DFT results

- Au5ZnSn (P4/mmm): DFT (r2SCAN) mean Bader atomic volume of gold 20.6 Å³, mean Bader atomic volume of zinc 10.7 Å³, mean Bader atomic volume of tin 17.5 Å³
- Na2InCrO4 (P2/m): r2SCAN+U energy above the convex hull 42 meV atom⁻¹, volumetric mass density 5.08 g cm⁻³
- Y2AsS (R-3m): DFT (r2SCAN) NN Y–As separation 2.84 angstrom, NN Y–S separation 2.84 angstrom
- KMnNpCl6 (P-31c): r2SCAN+U mean atomic volume 31.0 Å³ per atom